DFT results

## adlayer of dmap on Al-terminated θ-CuAl2(001), 1.46 nm² cell, dmap: 1-dimethylamino-2-propoxide
r2SCAN+rVV10//rev-vdW-DF2 results
remark: not checked against measurements; the surface itself rearranges; may be far too high, as forms that rebuild the surface were set aside
mean energy of formation per adspecies at a surface density of 4.8 nm⁻², relative to CH4, H2O, NH3 and H2 gases: 3.91 eV

## CHC adlayer on the Si-terminated ZrSi2(021) surface (c < a < b), supercell area of 0.92 nm²
r2SCAN+rVV10//rev-vdW-DF2 results
remark: not checked against measurements
ΔEf per adsorbate at 1.1 nm^-2 vs. CH4(g) and H2(g), mean: 3.02 eV
ΔEf per adsorbate at 2.2 nm^-2 vs. CH4(g) and H2(g), mean: 3.04 eV
ΔEf per adsorbate at 3.3 nm^-2 vs. CH4(g) and H2(g), mean: 3.07 eV
ΔEf per adsorbate at 5.5 nm^-2 vs. CH4(g) and H2(g), mean: 3.21 eV
ΔEf per adsorbate at 6.6 nm^-2 vs. CH4(g) and H2(g), mean: 3.23 eV

## an adlayer of atomic O on Co/Si-terminated CoSi2(110), 1.21 nm² cell
RPBE//rev-vdW-DF2 results
remark: not checked against measurements; the surface itself rearranges; lies above a mixture of thinner and denser layers in rev-vdW-DF2; may be far too high, as forms that rebuild the surface were set aside
average formation energy per adsorbate at a coverage of 14.8 nm⁻², relative to gas-phase O2: -2.93 eV

## an adlayer of dmap on Al/Ni-terminated NiAl(110), 0.94 nm² cell, dmap: 1-dimethylamino-2-propoxide
rev-vdW-DF2 results
remark: not checked against measurements; the surface itself rearranges; a forced packing, past saturation
mean energy of formation per adspecies at a surface density of 5.3 nm⁻², relative to CH4, H2O, NH3 and H2 gases: 4.40 eV

## atomic boron adsorbed as a layer on Cu(111), supercell area of 0.9 nm²
rev-vdW-DF2 results
remark: lies above a mixture of thinner and denser layers in rev-vdW-DF2
ΔEf per adsorbate at 4.4 nm^-2 vs. BH3(g) and H2(g), mean: -0.23 eV
ΔEf per adsorbate at 6.7 nm^-2 vs. BH3(g) and H2(g), mean: -0.53 eV
ΔEf per adsorbate at 8.9 nm^-2 vs. BH3(g) and H2(g), mean: -0.58 eV
ΔEf per adsorbate at 11.1 nm^-2 vs. BH3(g) and H2(g), mean: -0.66 eV
ΔEf per adsorbate at 13.3 nm^-2 vs. BH3(g) and H2(g), mean: -0.76 eV
ΔEf per adsorbate at 15.5 nm^-2 vs. BH3(g) and H2(g), mean: -0.73 eV

## NH2(ads) layer on TaN(10-11) (ε phase, N-term.), supercell area of 1.12 nm²
RPBE//rev-vdW-DF2 results
remark: not checked against measurements
ΔEf per adsorbate at 0.9 nm^-2 vs. NH3(g) and H2(g), mean: -1.45 eV
ΔEf per adsorbate at 3.6 nm^-2 vs. NH3(g) and H2(g), mean: -1.40 eV
ΔEf per adsorbate at 7.1 nm^-2 vs. NH3(g) and H2(g), mean: -0.94 eV
ΔEf per adsorbate at 8.9 nm^-2 vs. NH3(g) and H2(g), mean: -0.66 eV
ΔEf per adsorbate at 9.8 nm^-2 vs. NH3(g) and H2(g), mean: -0.50 eV
ΔEf per adsorbate at 10.7 nm^-2 vs. NH3(g) and H2(g), mean: -0.35 eV

## an adlayer of atomic I on Si-terminated tetragonal WSi2(112), 1.24 nm² cell
r2SCAN+rVV10//rev-vdW-DF2 results
remark: not checked against measurements
average formation energy per adsorbate at a coverage of 0.8 nm⁻², relative to gas-phase I2: -1.80 eV
average formation energy per adsorbate at a coverage of 1.6 nm⁻², relative to gas-phase I2: -1.78 eV
average formation energy per adsorbate at a coverage of 3.2 nm⁻², relative to gas-phase I2: -1.72 eV
average formation energy per adsorbate at a coverage of 4.8 nm⁻², relative to gas-phase I2: -1.66 eV

## acac-covered Ir(111), 1.03 nm² cell, acac: acetylacetonate
r2SCAN+rVV10//rev-vdW-DF2 results
remark: not checked against measurements
E_f/adsorbate (mean) at 1.0 per nm², gas references CH4, H2O and H2: 4.54 eV
E_f/adsorbate (mean) at 1.9 per nm², gas references CH4, H2O and H2: 4.49 eV
E_f/adsorbate (mean) at 2.9 per nm², gas references CH4, H2O and H2: 4.78 eV
E_f/adsorbate (mean) at 3.9 per nm², gas references CH4, H2O and H2: 4.90 eV

## I/IrSi(011), Si-terminated, axes b < a < c, supercell area of 1.57 nm²
optB88-vdW//rev-vdW-DF2 results
remark: not checked against measurements
average formation energy per adsorbate at a coverage of 0.6 nm⁻², relative to gas-phase I2: -1.46 eV
average formation energy per adsorbate at a coverage of 2.5 nm⁻², relative to gas-phase I2: -1.46 eV
average formation energy per adsorbate at a coverage of 3.8 nm⁻², relative to gas-phase I2: -1.46 eV
average formation energy per adsorbate at a coverage of 5.1 nm⁻², relative to gas-phase I2: -1.47 eV
average formation energy per adsorbate at a coverage of 6.4 nm⁻², relative to gas-phase I2: -1.36 eV
average formation energy per adsorbate at a coverage of 7.6 nm⁻², relative to gas-phase I2: -1.30 eV

## SiH adlayer on the Ni/Si-terminated NiSi(111) surface, supercell area of 1.16 nm²
rev-vdW-DF2 results
remark: not checked against measurements; lies above a mixture of thinner and denser layers in rev-vdW-DF2
ΔEf per adsorbate at 3.5 nm^-2 vs. SiH4(g) and H2(g), mean: -0.73 eV
ΔEf per adsorbate at 5.2 nm^-2 vs. SiH4(g) and H2(g), mean: -0.57 eV

## an adlayer of SiH3 on Si-terminated C54-TiSi2(111), 1.36 nm² cell
rev-vdW-DF2 results
remark: not checked against measurements; the surface itself rearranges; lies above a mixture of thinner and denser layers in rev-vdW-DF2
ΔEf per adsorbate at 7.3 nm^-2 vs. SiH4(g) and H2(g), mean: -0.29 eV

## an adlayer of atomic Cl on Al/Ir-terminated IrAl(110), 1.02 nm² cell
r2SCAN+rVV10//rev-vdW-DF2 results
remark: not checked against measurements
average formation energy per adsorbate at a coverage of 8.8 nm⁻², relative to gas-phase Cl2: -1.94 eV
average formation energy per adsorbate at a coverage of 11.7 nm⁻², relative to gas-phase Cl2: -1.60 eV

## CN adlayer on the Co/Si-terminated CoSi(100) surface, supercell area of 1.17 nm²
RPBE//rev-vdW-DF2 results
remark: not checked against measurements; the surface itself rearranges
E_f/adsorbate (mean) at 8.5 per nm², gas references CH4, NH3 and H2: 3.20 eV

## adsorbed layer of Br atoms on Al-terminated Al3Ta(110), supercell area of 1.4 nm²
optB88-vdW//rev-vdW-DF2 results
remark: not checked against measurements; the surface itself rearranges; may be far too high, as forms that rebuild the surface were set aside
average formation energy per adsorbate at a coverage of 7.9 nm⁻², relative to gas-phase Br2: -1.97 eV
average formation energy per adsorbate at a coverage of 8.6 nm⁻², relative to gas-phase Br2: -1.88 eV
average formation energy per adsorbate at a coverage of 10.0 nm⁻², relative to gas-phase Br2: -1.70 eV

## atomic oxygen adsorbed as a layer on Ru(10-15), supercell area of 1.35 nm²
r2SCAN+rVV10//rev-vdW-DF2 results
remark: the surface itself rearranges; lies above a mixture of thinner and denser layers in rev-vdW-DF2
average formation energy per adsorbate at a coverage of 20.7 nm⁻², relative to gas-phase O2: -1.86 eV

## CH3C* adlayer on TiSi(210) (Si termination, b < c < a), supercell area of 0.97 nm²
RPBE//rev-vdW-DF2 results
remark: not checked against measurements; the surface itself rearranges
ΔEf per adsorbate at 10.3 nm^-2 vs. CH4(g) and H2(g), mean: 3.40 eV

## an adlayer of atomic H on Si-terminated tetragonal MoSi2(112), 1.24 nm² cell
r2SCAN+rVV10//rev-vdW-DF2 results
remark: not checked against measurements; the surface itself rearranges
average formation energy per adsorbate at a coverage of 14.5 nm⁻², relative to gas-phase H2: -0.22 eV
average formation energy per adsorbate at a coverage of 16.9 nm⁻², relative to gas-phase H2: -0.17 eV
average formation energy per adsorbate at a coverage of 19.4 nm⁻², relative to gas-phase H2: -0.14 eV

## layer of O adatoms on the Si-terminated HfSi(210) surface (b < c < a setting), supercell area of 1.07 nm²
rev-vdW-DF2 results
remark: not checked against measurements
average formation energy per adsorbate at a coverage of 13.1 nm⁻², relative to gas-phase O2: -3.98 eV
average formation energy per adsorbate at a coverage of 15.0 nm⁻², relative to gas-phase O2: -3.94 eV

## CH3CH(CH3)O adlayer on the N/Ti-terminated TiN(100) surface, supercell area of 1.07 nm²
RPBE//rev-vdW-DF2 results
remark: not checked against measurements; lies above a mixture of thinner and denser layers in rev-vdW-DF2
E_f/adsorbate (mean) at 1.9 per nm², gas references CH4, H2O and H2: 1.98 eV
E_f/adsorbate (mean) at 2.8 per nm², gas references CH4, H2O and H2: 1.98 eV

## CHC adsorbed on Ru/Si-terminated CsCl-type RuSi(110), supercell area of 0.97 nm²
RPBE//rev-vdW-DF2 results
remark: not checked against measurements; the surface itself rearranges
ΔEf per adsorbate at 11.3 nm^-2 vs. CH4(g) and H2(g), mean: 4.99 eV

## adlayer of atomic Sc on Sc/Si-terminated ScSi(010) (axes c < a < b), supercell area of 1.16 nm²
optB88-vdW//rev-vdW-DF2 results
remark: not checked against measurements
integral formation energy per adsorbate at 0.9 nm⁻², Sc(s) reference: 1.35 eV
integral formation energy per adsorbate at 6.9 nm⁻², Sc(s) reference: 0.23 eV

## N(CH3)2 adlayer on the Hf/N-terminated HfN(100) surface, supercell area of 1.03 nm²
optB88-vdW//rev-vdW-DF2 results
remark: not checked against measurements; the program warned about an electronic state
E_f/adsorbate (mean) at 1.0 per nm², gas references CH4, NH3 and H2: 0.42 eV
E_f/adsorbate (mean) at 1.9 per nm², gas references CH4, NH3 and H2: 0.36 eV
E_f/adsorbate (mean) at 2.9 per nm², gas references CH4, NH3 and H2: 0.31 eV
E_f/adsorbate (mean) at 3.9 per nm², gas references CH4, NH3 and H2: 0.30 eV
E_f/adsorbate (mean) at 4.9 per nm², gas references CH4, NH3 and H2: 0.33 eV
E_f/adsorbate (mean) at 5.8 per nm², gas references CH4, NH3 and H2: 0.68 eV

## CHC adlayer on the Al/Ru-terminated RuAl(110) surface, supercell area of 1.01 nm²
rev-vdW-DF2 results
remark: not checked against measurements; at best metastable in rev-vdW-DF2; a forced packing, past saturation
ΔEf per adsorbate at 8.9 nm^-2 vs. CH4(g) and H2(g), mean: 3.20 eV

## adlayer of iPr-amd on Co(0001), 1.33 nm² cell, iPr-amd: N,N'-diisopropylacetamidinate
r2SCAN+rVV10//rev-vdW-DF2 results
remark: not checked against measurements; its magnetic state may differ from rev-vdW-DF2's
E_f/adsorbate (mean) at 1.5 per nm², gas references CH4, NH3 and H2: 6.14 eV
E_f/adsorbate (mean) at 2.3 per nm², gas references CH4, NH3 and H2: 6.89 eV

## SiCl-covered W(110), supercell area of 1.14 nm²
r2SCAN+rVV10//rev-vdW-DF2 results
remark: at best metastable in rev-vdW-DF2; a forced packing, past saturation; lies above a mixture of thinner and denser layers in rev-vdW-DF2
E_f/adsorbate (mean) at 11.4 per nm², gas references SiH4, HCl and H2: -1.94 eV
E_f/adsorbate (mean) at 13.2 per nm², gas references SiH4, HCl and H2: -1.22 eV

## atomic chlorine adsorbed as a layer on Mo(321), supercell area of 1.11 nm²
r2SCAN+rVV10//rev-vdW-DF2 results
remark: the surface itself rearranges; a forced packing, past saturation
average formation energy per adsorbate at a coverage of 14.4 nm⁻², relative to gas-phase Cl2: -2.22 eV

## OH-covered Rh(211), supercell area of 1.07 nm²
rev-vdW-DF2 results
ΔEf per adsorbate at 15.9 nm^-2 vs. H2O(g) and H2(g), mean: 0.01 eV
ΔEf per adsorbate at 16.9 nm^-2 vs. H2O(g) and H2(g), mean: 0.06 eV

## Al/Rh-terminated RhAl(110) with an adlayer of Rh atoms, supercell area of 1.01 nm²
optB88-vdW//rev-vdW-DF2 results
remark: not checked against measurements
integral formation energy per adsorbate at 1.0 nm⁻², Rh(s) reference: 0.93 eV
integral formation energy per adsorbate at 15.8 nm⁻², Rh(s) reference: 0.23 eV

## adlayer of CH3O on the Si-terminated (110) surface of Mo5Si3, supercell area of 1.01 nm²
rev-vdW-DF2 results
remark: not checked against measurements; the surface itself rearranges; may be far too high, as forms that rebuild the surface were set aside
E_f/adsorbate (mean) at 12.9 per nm², gas references CH4, H2O and H2: 0.96 eV

## C adatoms on the Al-terminated (110) surface of γ-TiAl, supercell area of 1.37 nm²
rev-vdW-DF2 results
remark: not checked against measurements; the surface itself rearranges; at best metastable in rev-vdW-DF2; lies above a mixture of thinner and denser layers in rev-vdW-DF2
ΔEf per adsorbate at 8.8 nm^-2 vs. CH4(g) and H2(g), mean: 1.34 eV

## an adlayer of OH on Al-terminated Al3Ti(110), 1.4 nm² cell
RPBE//rev-vdW-DF2 results
remark: not checked against measurements; lies above a mixture of thinner and denser layers in rev-vdW-DF2
ΔEf per adsorbate at 2.1 nm^-2 vs. H2O(g) and H2(g), mean: -0.96 eV
ΔEf per adsorbate at 4.3 nm^-2 vs. H2O(g) and H2(g), mean: -0.94 eV

## an adlayer of atomic Si on Si-terminated NiSi2(111), 1.15 nm² cell
RPBE//rev-vdW-DF2 results
remark: not checked against measurements
ΔEf per adsorbate at 0.9 nm^-2 vs. SiH4(g) and H2(g), mean: 0.02 eV
ΔEf per adsorbate at 2.6 nm^-2 vs. SiH4(g) and H2(g), mean: 0.10 eV
ΔEf per adsorbate at 7.8 nm^-2 vs. SiH4(g) and H2(g), mean: 0.14 eV
ΔEf per adsorbate at 15.6 nm^-2 vs. SiH4(g) and H2(g), mean: 0.16 eV